Simulation summary

* Na<sub>2</sub>K<sub>2</sub>SSe (space group P4mm): DFT (PBEsol) atomic volume 26.8 Å3/atom